1. AuIn3 (space group I4/mmm): DFT-r2SCAN (remark: doubtful: it includes the strain energy of another functional's geometry) energy relative to the C2/m structure 98.04 meV/atom
2. gamma-yttrium pyrosilicate: SevenNet-0 (machine-learned potential) energy relative to the C2/m structure 0.60 meV/atom
3. CoFe (space group R-3m): PET-OMat-S (machine-learned potential) energy relative to the C2/m structure 77.70 meV/atom
4. NbTi3O8 (space group P63mc): optB86b-vdW (remark: doubtful: it includes the strain energy of another functional's geometry) energy relative to the C2/m structure 85.40 meV/atom
5. indium monotelluride (space group P-6m2): PBEsol+D3(BJ) (remark: doubtful: it includes the strain energy of another functional's geometry) energy relative to the C2/m structure 29.22 meV/atom
6. ordered Hf0.5Zr0.5O2 (space group Cmmm): MACE-MPA-0+D3(BJ) (machine-learned potential) energy relative to the C2/m structure -3.74 meV/atom
7. antimony(III) telluride (space group Immm): DFT (LDA) (remark: doubtful: it includes the strain energy of another functional's geometry) energy relative to the C2/m structure 53.00 meV/atom
8. ferroelectric LN (space group R3c): vdW-DF-cx (remark: doubtful: it includes the strain energy of another functional's geometry) energy relative to the C2/m structure -60.85 meV/atom
9. Si2Sn (space group Fm-3m): MACE-MPA-0 (machine-learned potential) energy relative to the C2/m structure 638.2 meV/atom
10. cubic titania (space group Fm-3m): PBEsol+U (remark: doubtful: it includes the strain energy of another functional's geometry) energy relative to the C2/m structure 190.0 meV/atom
11. selenium (space group Pbam): LAK (remark: doubtful: it includes the strain energy of another functional's geometry) energy relative to the C2/m structure 18.92 meV/atom
12. hexagonal gadolinia: MACE-MPA-0 (machine-learned potential) energy relative to the C2/m structure 13.74 meV/atom
13. MoTi (space group Pm-3m): LAK (remark: doubtful: it includes the strain energy of another functional's geometry) energy relative to the C2/m structure -64.78 meV/atom
14. aluminium tantalate (space group Cmmm): MACE-MPA-0 (machine-learned potential) energy relative to the C2/m structure 53.34 meV/atom
15. GaO3Sc (space group Pnma): rSCAN (remark: doubtful: it includes the strain energy of another functional's geometry) energy relative to the C2/m structure -40.69 meV/atom
16. N2NbTi (space group I41/amd): DFT-PBE (remark: doubtful: it includes the strain energy of another functional's geometry) energy relative to the C2/m structure -0.35 meV/atom
17. niobium diarsenide (space group C2/m), relaxed from C2: DFT-PBEsol (remark: doubtful: it includes the strain energy of another functional's geometry) energy relative to the C2/m structure 0.09 meV/atom
18. BFO (space group R3m): DFT-r2SCAN (remark: doubtful) energy relative to the C2/m structure 9.75 meV/atom
19. CaIrO3-type gallium(III) oxide (space group Cmcm): revPBE (remark: doubtful: it includes the strain energy of another functional's geometry) energy relative to the C2/m structure 291.2 meV/atom
20. bismuth (space group Fm-3m): PET-OMAD-S (machine-learned potential) (remark: doubtful) energy relative to the C2/m structure 127.8 meV/atom
21. FeNi (space group Pm-3m): DFT-r2SCAN (remark: doubtful: it includes the strain energy of another functional's geometry) energy relative to the C2/m structure 57.13 meV/atom
22. As2SeTe2 (space group R3m): DFT (LDA) (remark: doubtful: it includes the strain energy of another functional's geometry) energy relative to the C2/m structure -55.09 meV/atom
23. B20 cobalt monogermanide (space group P213): DFT-r2SCAN (remark: doubtful: it includes the strain energy of another functional's geometry) energy relative to the C2/m structure 26.38 meV/atom
24. M'-yttrium tantalate: DFT-r2SCAN (remark: doubtful: it includes the strain energy of another functional's geometry) energy relative to the C2/m structure -97.92 meV/atom
25. NO2SrTa (space group Ama2): PET-MAD-S 1.6 (machine-learned potential) energy relative to the C2/m structure -13.43 meV/atom
26. vanadium dioxide (space group I41/amd): PET-OMat-S (machine-learned potential) energy relative to the C2/m structure 33.24 meV/atom
27. magnesium metatitanate perovskite (space group Pnma): rigid-ion Morse (force field) energy relative to the C2/m structure -72.93 meV/atom
28. ordered Sc0.5Al0.5N (space group I41/amd): DFT-PBE energy relative to the C2/m structure -13.56 meV/atom
29. ordered Mg0.5Zn0.5O (space group P3m1): PET-MAD-S 1.6 (machine-learned potential) energy relative to the C2/m structure 6.04 meV/atom
30. rutile-type zirconium dioxide: DFT-r2SCAN (remark: doubtful: it includes the strain energy of another functional's geometry) energy relative to the C2/m structure -28.21 meV/atom
31. Ta2O5 (space group Pmmn): DFT-PBE (remark: doubtful: it includes the strain energy of another functional's geometry) energy relative to the C2/m structure -88.13 meV/atom
32. Ba2BiTaO6 (space group R-3): TPSS (remark: doubtful: it includes the strain energy of another functional's geometry) energy relative to the C2/m structure 0.46 meV/atom